{"compound": "LiBiMnBr6 (lithium bismuth manganese bromide)", "space_group": "No. 163", "method": "HSE06 hybrid DFT", "theoretical least direct gap [eV]": 4.21, "theoretical band gap with spin-orbit coupling [eV]": 3.13}
{"compound": "RaPoI", "space_group": "No. 71", "method": "HSE06 hybrid DFT", "theoretical least direct gap [eV]": 1.33, "theoretical band gap with spin-orbit coupling [eV]": 0.51, "theoretical least direct gap with spin-orbit coupling [eV]": 0.94}
{"compound": "PrNd4N5 (praseodymium neodymium nitride)", "space_group": "No. 79", "method": "HSE06 hybrid DFT", "remark": "4f levels left out", "theoretical least direct gap [eV]": 0.71}
{"compound": "C26H36CoN2O14", "space_group": "No. 2", "method": "HSE06 hybrid DFT", "theoretical least direct gap [eV]": 4.52}